Formula & Case & Functional & Remark & Initial-state contribution to the O 1s binding energy shift from the average over O atoms in the defect-free film [eV] & O 1s binding energy shift without final-state effects, relative to the same atom in the absence of the defect [eV] \\
\hline
amorphous InGaZnO$_{4}$ quenched at 270 K/ps & O atom (bonded to 2 Ga and 1 Zn; 3.38 Å from the defect) at interstitial H (charge +1; as a hydroxyl; nearest metals Zn at 2.3 Å, Zn at 2.4 Å, Ga at 2.5 Å, Ga at 2.8 Å and In at 3.2 Å) & DFT-r2SCAN & not checked against measurements; a learned potential made the glass; without the cell's charged background, about 0.2 eV higher per unit of positive charge; with the core hole its sign may differ & 0.58 & -0.15 \\